Computed values

When B_i at the NiAl(110)/w-AlN(000-1) (N-terminated) commensurate interface (one solute atom per 0.93 nm², with AlN strained 3.7% and -2.7% to fit a 8:11 surface-cell match at 12.4° rotation) is calculated with DFT-r2SCAN (remark: not checked against measurements; an idealized interface, with no sites tried inside the AlN), the energy of the solute at its most stable segregation site minus that at an interstitial site in bulk NiAl is -2.92 eV.

When interstitial fluorine at the Σ3 (111)[1-10] symmetric tilt GB in NiAl (CsCl structure type) (A = 0.57 nm² per solute) is calculated with DFT-r2SCAN (remark: not checked against measurements), the energy of the solute at its most stable segregation site minus that at an interstitial site in bulk NiAl is -1.61 eV.